{"formula": "In2AlPAs2", "sg": "P3m1", "case": "Si substituting for As (site 3 of 4), 1 in 16", "xc": "PBEsol", "remark": "doubtful: the moment doesn't fit the electron count, so bands are partly filled on this k-mesh", "net spin moment of the cell [μB]": 0.556, "largest spin moment on one atom [μB]": 0.091}
{"formula": "spinel magnesium orthogermanate", "case": "point defect Cu_Ge, dopant: Cu, 12.5%", "xc": "r2SCAN+rVV10", "net spin moment of the cell [μB]": 3, "largest spin moment on one atom [μB]": 1.108}
{"formula": "NiAs-type MgTe", "sg": "P63/mmc", "case": "Ge substituting for Te, 6.25% Ge", "xc": "LAK", "net spin moment of the cell [μB]": 2, "largest spin moment on one atom [μB]": 0.524}
{"formula": "F4HLi5", "sg": "No. 166", "case": "point defect S_F (site 1 of 2), substituted fraction x = 1/16", "xc": "r2SCAN", "net spin moment of the cell [μB]": 1, "largest spin moment on one atom [μB]": 0.461}